Simulation summary

Q: What does PBE0-D3(BJ)/SMD//B3LYP-D4 give for the cleavage of the Ge–Si bond by aqueous OH⁻ in the GeH(SiH₃)(OH)-SiH₃ cluster model of SiGe (microsolvated by 3 extra waters, 1 mol/L etchant, associative route) (remark: this method missed its lab check; the change with temperature is unreliable; ωB97M-V's barriers for Ge and SiGe are far above those from measured etch rates)?
A: The log10 of the reaction rate per bond in 1/s from the Eyring equation at 80 °C with 1 M etchant is -1.0.

Task: estimate the r²SCAN-D4//ωB97X-D3(BJ) result for the gas-phase dissociative ionization e⁻ + NbEtCl4 → NbCl4 + C2H5⁺ + 2 e⁻ (remark: not checked against measurements).
Answer: thermodynamic threshold energy at 0 K 9.80 eV

Task: estimate the r²SCAN ΔSCF result for the point defect Siᵢ in β-silicon nitride (charge -2, atom: N with 3 Si at 1.67 to 1.79 Å, 2.9 Å from the defect) (remark: such values missed their lab check).
Answer: N 1s XPS chemical shift vs. the equivalent site in the defect-free crystal -2.25 eV, N 1s binding energy minus its site-averaged value in the defect-free lattice -2.15 eV, N 1s initial-state CLS vs. the equivalent site in defect-free bulk -1.92 eV and screening contribution to the N 1s binding-energy shift with respect to the corresponding site in the pristine crystal -0.33 eV

Task: estimate the DFT-r2SCAN result for the V(Ga)–Sn(Ga) complex in hexagonal gallium nitride (total magnetic moment 3 μB for q = +1 and 2 μB for q = 0) (remark: the spin is unsure; such values missed their lab check).
Answer: spectral width of the emission at T = 0 K (e⁻ capture, initial q = +1) 0.31 eV

Task: estimate the HISS result for a stack of SiO2 on Si(001) under 1.5% biaxial compression (heterointerface 2) (remark: one small model of the interface; the same calculation in HSE06 missed its lab check).
Answer: valence band offset, E_VBM(Si) − E_VBM(a-SiO₂) 4.67 eV and ΔEC = EC(a-SiO₂) − EC(Si) 2.65 eV

Task: estimate the r²SCAN on HSE06 geometries result for interstitial C in monoclinic HfO2 (P21/c) (charge -1, spin 1/2, about C1 symmetry, nucleus: O with 4 Hf at 2.12 to 2.32 Å, 2.64 Å from the atom with the most spin) (remark: this charge is never the stable one; the sign means little, as η is near 1).
Answer: e²qQ/h for ¹⁷O 0.52 MHz

Q: What does PBEsol + Landauer transport give for the Si-decorated Σ9 (221)[11̄0] symmetric tilt grain boundary in fcc Rh (replacing Rh, 2.31 solute atoms per nm²) (remark: the same calculation in r2SCAN missed its lab check on pure metals' clean boundaries; may not be converged)?
A: The excess specific resistance relative to the clean boundary is 0.072 fΩ m², the Sharvin-corrected specific resistance is 0.479 fΩ m², the mean probability of electron backscattering at the interface is 51.8 % and the Landauer G/A is 1.082 ×10¹⁵ S/m².

Q: What does DFT (LDA) give for tetragonal (P42/nmc) Hf0.5Zr0.5O2 (clamped to the polar phase's (101) plane at -1% biaxial strain, in its own lowest orientation, one quasi-random Hf16Zr16O64 cell) (remark: the same calculation in r2SCAN+rVV10 missed its lab check)?
A: The mean static k value at fixed strain is 41.2, the strain-clamped static relative permittivity normal to the film, c axis at about 45° to the normal is 38.1, the lowest principal static κ at fixed strain is 19.1, the intermediate principal low-frequency dielectric constant at constant strain, ionic plus electronic is 49.5 and the maximum principal static dielectric constant, strain-clamped is 54.9.

Task: estimate the DFT-PBEsol result for diffusion of interstitial hydrogen in cubic aluminum arsenide (path: the lowest for long-range travel, charge +1) (remark: not checked against measurements).
Answer: E_mig 0.34 eV, activation volume for migration (positive when the barrier increases with pressure) -7.0 Å^3, strain derivative of the migration barrier for biaxial strain in the (001) plane (tensile positive), minimum over orientations 18 meV/%, maximum ∂Em/∂ε_biax over orientations, (001) plane, tensile strain positive 58 meV/%, (∂Em/∂ε)_min over orientations, uniaxial stress along [110], tension positive 4 meV/% and upper limit over orientations of the slope of hopping barrier versus tensile strain, uniaxial loading along [110] 53 meV/%

Task: estimate the rev-vdW-DF2 result for an adlayer of atomic H on Si-terminated TiSi(210) (axes b < c < a) (0.97 nm² cell) (remark: not checked against measurements).
Answer: integral formation energy per adsorbate at 1.0 nm⁻², referred to gaseous H₂ -0.24 eV, integral formation energy per adsorbate at 4.1 nm⁻², referred to gaseous H₂ -0.23 eV, integral formation energy per adsorbate at 6.2 nm⁻², referred to gaseous H₂ -0.16 eV, integral formation energy per adsorbate at 8.2 nm⁻², referred to gaseous H₂ -0.15 eV, integral formation energy per adsorbate at 10.3 nm⁻², referred to gaseous H₂ -0.15 eV and integral formation energy per adsorbate at 12.3 nm⁻², referred to gaseous H₂ -0.14 eV

Q: What does HSE06-D3(BJ)//r²SCAN+rVV10 give for the etch step (*Si)GeH2(OH) + HCl(g) → *SiH + GeH2Cl(OH)(g) (HCl breaking the last Ge-Si back bond) on H/Si(111) at a coverage of one H on every top-layer Si atom (1.15 nm² surface cell) (remark: its k-points omit Γ, so the gap may be too wide)?
A: The vacuum-referenced energy of the slab's lowest unoccupied state after reaction and desorption of any volatile product is -3.45 eV.

Task: estimate the r²SCAN+rVV10//rev-vdW-DF2 result for the reaction Co(tmeda)Cl2* + SiCl3* → Co(tmeda)Cl* + SiCl4* on Co/Si-terminated CoSi(100) (tmeda: tetramethylethylenediamine) (remark: the same calculation in rev-vdW-DF2 missed its lab check; the energy of spin polarization is rev-vdW-DF2's; the saddle has no imaginary mode on a rigid slab; may be too high, as its change with spin is borrowed; the barrier may be far too high, as the path may not begin at the reactant's lowest pose; the slab's lower magnetic state isn't used).
Answer: transition-state energy relative to the separately adsorbed reactants 2.30 eV

Task: estimate the LAK on r²SCAN geometries result for an O atom (neighbours Ga at 1.85 Å (which has 4 O), Ga at 1.87 Å (4 O), In at 2.21 Å (5 O); 2.94 Å from the defect) at an O vacancy (charge 0; the missing O was bonded to 2 In and 1 Ga; nearest metals Ga at 1.8 Å, In at 1.8 Å, In at 2.7 Å, Ga at 2.9 Å and Zn at 3.3 Å) in InGaZnO₄ in a low-density amorphous state at 5.53 g/cm³ (remark: such values missed their lab check; a learned potential made the glass).
Answer: ¹⁷O QCC (C_Q) 4.31 MHz and quadrupolar asymmetry parameter ηQ 0.74

Task: estimate the PBEsol + Landauer transport result for the Σ9 (221)[1-10] symmetric tilt grain boundary in CsCl-type IrAl (remark: the same calculation in r2SCAN missed its lab check on pure metals' clean boundaries; may not be converged).
Answer: Sharvin-corrected specific resistance 4.31 fΩ m², mean probability of electron backscattering at the interface 58.4 % and Landauer G/A 0.1354 ×10¹⁵ S/m²

Q: What does r²SCAN+rVV10//rev-vdW-DF2 give for SiCl₃CH₃_ads on copper (111) (remark: the same calculation in rev-vdW-DF2 missed its lab check on binding energies)?
A: The adsorption Gibbs free energy ΔG_ads(T, p) at T = 200 °C and p = 10 Pa, harmonic approximation is 0.66 eV, the adsorption Gibbs free energy ΔG_ads(T, p) at T = 300 °C and p = 10 Pa, harmonic approximation is 0.89 eV and the adsorption Gibbs free energy ΔG_ads(T, p) at T = 400 °C and p = 10 Pa, harmonic approximation is 1.13 eV.

Task: estimate the r²SCAN on HSE06 geometries result for the point defect Hᵢ in hafnium silicate (HfSiO₄) (I4₁/amd, #141) (charge 0, spin 1/2, about C2 symmetry, nucleus: H with 2 Si at 1.91 Å and 4 O at 1.92 to 2.04 Å, part of the defect and with the most spin) (remark: this charge is never the stable one).
Answer: ¹H isotropic hyperfine coupling constant 1247 MHz, ¹H anisotropic hyperfine constant b (A∥ = a + 2b) -6.14 MHz and spin density integrated over the atom's Voronoi cell 0.580 electrons